| Compound | Symmetry | System | Theory | Remark | Calculated band-gap energy [eV] | expt. |
|---|---|---|---|---|---|---|
| NbInSn | Cmcm | - | DFT (LDA) | - | 0.00 | - |
| InAl6P4Sb3 | Cm | - | DFT-HSE06 | - | 0.90 | - |
| strontium calcium silver nitride SrCa2AgN | P4/mmm | - | DFT-HSE06 | - | 0.00 | - |
| Pd5Sn | R32 | - | DFT-HSE06 | - | 0.00 | - |
| AlN | Fm-3m | - | vdW-DF-C09 | - | 4.44 | AlN (phase not stated): band gap = 6.2 eV (extrapolated to 0 K, Varshni fit) |
| chromium nitride Cr4N | Cmmm | at 7.5 GPa | DFT-HSE06 | - | 0.00 | - |
| Sr4N2HBr | R-3m | - | DFT (LDA) | - | 1.88 | - |
| rubidium silver rhodium hydride Rb2AgRhH6 | P-3m1 | biaxially strained by -1.5% in the (0001) plane | DFT-HSE06 | - | 3.40 | - |
| Bi2STeSe | P2/m | - | rVV10 | doubtful: the gap is so narrow that the bands may be crossed or inverted | 0.07 | - |
| hafnium zirconium sulfide Hf3ZrS8 | P-3m1 | - | rVV10 | - | 0.90 | - |
| intermetallic IrPt | R-3m | - | vdW-DF3-opt1 | - | 0.00 | - |
| sodium aluminum selenide NaAlSe2 | C2/c | (001) in-plane biaxial strain of +1.6%, no out-of-plane cell relaxation | HISS | - | 4.02 | - |
| intermetallic MgAgInSn | P3m1 | with the lattice vectors of MgPdInSn | SOGGA | - | 0.00 | - |
| β-silicon carbide | - | sheared by +0.75% between the [110] and [001] axes | GFN1-xTB (tight binding) | - | 1.91 | unstrained SiC (3C, F-43m): band gap = 2.2 eV (bulk) |
| gamma′-trinickel aluminide | Pm-3m | under uniaxial strain of +2% in the [001] direction, other dimensions fixed | LDA+SOC | - | 0.00 | unstrained Ni3Al (Cu3Au type, Pm-3m): band gap = 0 eV (a metal, no gap) |
| ScLuO2S | P4mm | with the lattice vectors of LaScO2S | TPSSh | - | 3.74 | - |
| Pb4MgTe4Se | C2/m | - | DFT-HSE06 | - | 1.20 | - |
| MoTa2Se4Te2 | P3m1 | uniaxial [11-20] strain of -3.6% | DFT-HSE06 | - | 0.00 | - |
| intermetallic Mg2V2Zr | I4/mmm | - | DFT-PBEsol | not the ground state; doubtful | 0.00 | - |
| Mo3WSe12 | P-1 | - | DFT-HSE06 | - | 0.00 | - |
| gold cadmium aluminum selenide AuCd2AlSe4 | I-42m | - | MN15 | - | 2.55 | - |
| elpasolite Cs2KScCl6 | Fm-3m | - | TPSS | - | 4.26 | - |
| intermetallic La2NiZn | Amm2 | at 1.5 GPa | DFT-PBEsol | - | 0.00 | - |
| aluminum gallium selenide AlGaSe4 | P1 | - | r2SCAN+D4 | - | 1.05 | - |